Calculated properties

According to GGA-PBE, rhombohedral Y3InN4 [R-3m] (under biaxial strain of -2.4% in the (0001) plane) has a strain perpendicular to the (0001) plane of 1.275 %.
According to GGA-PBE, hexagonal Mg7Ti [P-6m2] (under biaxial strain of +1.5% in the (0001) plane) has a strain perpendicular to the (0001) plane of -0.578 %.